Formula, Space group, System, Theory, Perpendicular distance d⊥ above the bulk-terminated terrace [Å], Shortest Mg-Mo interatomic distance [Å]
Mo, "Im-3m, #229", "solute Mg on the (110) surface, unreconstructed vicinal (5 4 -1) surface, steps along [1-11], terrace width 11.5 Å, one Mg per 8.1 Å of step length, Mg adatom at a terrace site", DFT (PBEsol), 2.16, 2.77